Formula & Space group & System & Method & Remark & γ$_{surf}$ [J m⁻²] \\
\hline
(11-20) La$_{3}$N$_{2}$S surface & P-3m1 & 9.5 Å film & DFT-PBEsol & - & 1.20 \\
AcZnAsO & P4/nmm & (100) surface, 4.1 Å film & DFT-PBEsol & - & 0.84 \\
(100) CsKS surface & P4/nmm & 15.1 Å film & r²SCAN+D3(BJ) & - & 0.35 \\
(010) Mg$_{2}$ZrO$_{4}$ surface & C2/m & 8.3 Å film & MACE-MPA-0 (machine-learned potential) & - & 1.22 \\
Ca4PbTe5 & I4/mmm & (100) surface, 4.5 Å film & DFT-r2SCAN & - & 0.48 \\
platinum gold telluride (Pt2AuTe3) & P-3m1 & (0001)-oriented surface, 5.1 Å film & DFT-HSE06 & doubtful: it includes the strain energy of another functional's geometry & 0.19 \\
Sc2RuBi & P4/mmm & (110) surface, 6.9 Å film & DFT-r2SCAN & - & 1.23 \\
Co4Ni & I4/m & (110) surface, 11.6 Å film & DFT-PBEsol & - & 3.09 \\
(110) anatase hafnium dioxide surface & - & 4.2 Å film & PET-MAD-S 1.6 (machine-learned potential) & - & 2.12 \\
CaIr2Sn2 & P4/nmm & (110) surface, 4.4 Å film & HISS+SOC & doubtful: it includes the strain energy of another functional's geometry & 0.97 \\
(001) VPd$_{2}$NiGe$_{2}$ surface & P2$_{1}$/m & 7.2 Å film & DFT-r2SCAN & doubtful & 1.51 \\
(111) Ni$_{6}$Zn$_{2}$N surface & Fm-3m & 4.2 Å film & PET-OMat-S (machine-learned potential) & - & 1.69 \\